Calculated properties

According to r²SCAN, Lu<sub>4</sub>N<sub>17</sub>Na<sub>2</sub>PSi<sub>8</sub> in Cm has a B<sub>0</sub> of 183 GPa.
At the G0W0 with spin-orbit coupling level, As<sub>2</sub>O<sub>7</sub>Pb<sub>2</sub> in Imma shows a calculated band gap E<sub>g</sub> of 2.41 eV.